Simulation summary

When BiIrTe in P21/c is calculated with r2SCAN+rVV10, the Ir–Te nearest-neighbor distance is 2.64 Å and the Bi–Ir nearest-neighbor distance is 2.71 Å.
We ran r2SCAN+rVV10 on monoclinic C2H8Cl2CoN4S2 in Cc and found that its N–H nearest-neighbor distance is 1.01 Å, its C–N nearest-neighbor distance is 1.32 Å, its C–S nearest-neighbor distance is 1.72 Å and its Co–Cl nearest-neighbor distance is 2.25 Å.